Computed values

Within r²SCAN+rVV10, Mn_1 on Nb(110) is found to have a nearest Nb neighbor distance in the transition-state geometry of the most favorable hop of 2.65 Å, a height above the topmost atom of the clean surface at the saddle point of the lowest-barrier hop of 2.12 Å, a Bader charge in the transition state (TS) of the easiest hop of 0.00 e and a size of the adatom's Hirshfeld spin moment at the activated state of the easiest hop of 4.48 μB.